DFT results

Q: What does LDA give for tetragonal ZrTi3C4 (space group I4/mmm, no. 139)?
A: The DOS within ~0.2 eV of E_F is 0.153 states/eV per atom.

Task: estimate the optPBE-vdW result for Ca2AuAg (space group P4/mmm).
Answer: DOS within ~0.2 eV of E_F 0.731 states/eV per atom and average Fermi velocity 5.954 10⁵ m/s

Q: What does PBEsol give for rhombohedral Ga3Al2AsSb4 (space group R3m, no. 160)?
A: The DOS within ~0.2 eV of E_F is 0.037 states/eV per atom.

Q: What does WC give for rhombohedral BaCaIrGa (space group R3m, no. 160)?
A: The DOS within ~0.2 eV of E_F is 0.813 states/eV per atom.